According to r²SCAN+U, Ba3NiTa2O9 [P-3m1] (remark: without LO-TO splitting) has a highest optical phonon frequency at Γ of 813 cm⁻¹.

According to HSE06+SOC, electrons as charge carriers in ordered Mg0.5Zn0.5Se [P3m1, No. 156] has a Seebeck coefficient at 300 K and a carrier concentration of 1e+18 cm⁻³ of -264 μV K⁻¹, a Seebeck coefficient at 300 K and a carrier concentration of 1e+19 cm⁻³ of -100 μV K⁻¹ and a Seebeck coefficient at 300 K and a carrier concentration of 1e+20 cm⁻³ of -26 μV K⁻¹.

According to r2SCAN meta-GGA, Ca2V2O7(O2) [C2/c, No. 15] has a square root of the a-axis mean-square displacement of O at 298 K of 0.172 Å, a root mean square displacement (RMSD) of O along the crystallographic b axis at 298 K of 0.153 Å and a u_rms of O along c at 298 K of 0.215 Å.

According to r²SCAN+SOC, CaAl2Te4 [P4/nbm, No. 125] has an intrinsic carrier concentration n_i at T = 900 K of 3.6e+15 cm⁻³.

At the r²SCAN+SOC level, p-type carriers in KSbP2S6 [P21, No. 4] shows a Seebeck coefficient at 900 K and a carrier concentration of 1e+18 cm⁻³ of 770 μV K⁻¹, a Seebeck coefficient at 900 K and a carrier concentration of 1e+19 cm⁻³ of 572 μV K⁻¹, a Seebeck coefficient at 900 K and a carrier concentration of 1e+20 cm⁻³ of 375 μV K⁻¹ and a Seebeck coefficient at 900 K and a carrier concentration of 1e+21 cm⁻³ of 187 μV K⁻¹.

According to r2SCAN meta-GGA, bridgmanite (magnesium metasilicate) (600 K) has a κ_lat (a axis) of 7.4 W/m·K, a lattice thermal conductivity along the b axis of 7.8 W/m·K and a c-axis lattice thermal conductivity of 7.8 W/m·K.

At the r2SCAN meta-GGA level, Mg2SnGeN4 [Pmn21, No. 31] (300 K) shows a κ_lat (a axis) of 59 W/m·K, a lattice thermal conductivity along the b axis of 42 W/m·K and a c-axis lattice thermal conductivity of 55 W/m·K.

At the r2SCAN meta-GGA level, PdCrSnO6 [P42nm, No. 102] (300 K) shows a lattice component of thermal conductivity (κ_l) of 17 W/m·K, a lattice thermal conductivity without isotope scattering of 17 W/m·K, a lattice thermal conductivity at a grain size of 100 nm of 10 W/m·K, a lattice thermal diffusivity (D_lat) of 6.0 mm²/s, a C_V per unit volume of 2.82 MJ/(m³ K) and an anharmonic phonon linewidth as a percentage of phonon frequency (weighted by heat capacity) of 1.0.

According to HSE06+SOC, p-type carriers in Ba4OCl6 (barium oxychloride) [P63mc, No. 186] (remark: The holes are so heavy that they may hop rather than move in bands, which the calculation assumes) has a Seebeck coefficient at 600 K and a carrier concentration of 1e+18 cm⁻³ of 789 μV K⁻¹, a Seebeck coefficient at 600 K and a carrier concentration of 1e+19 cm⁻³ of 591 μV K⁻¹, a Seebeck coefficient at 600 K and a carrier concentration of 1e+20 cm⁻³ of 392 μV K⁻¹ and a Seebeck coefficient at 600 K and a carrier concentration of 1e+21 cm⁻³ of 192 μV K⁻¹.

According to r2SCAN meta-GGA, pyrochlore dysprosium ruthenate has a one-dimensional rms displacement of Dy atoms at 298 K of 0.073 Å, a one-dimensional rms displacement of Ru atoms at 298 K of 0.051 Å and a one-dimensional rms displacement of O atoms at 298 K of 0.071 Å.

According to r2SCAN meta-GGA, cubic double perovskite Ba2ZnReO6 (remark: has imaginary modes; may be too low, without LO-TO splitting) has a frequency of the highest phonon mode of 790 cm⁻¹.

At the r2SCAN meta-GGA level, ordered In0.2Al0.8Sb [Imm2, No. 44] shows a refractive index n_a (E ∥ a) of 3.286, a refractive index n_b (E ∥ b) of 3.296 and a refractive index for polarisation parallel to the c-axis of 3.288.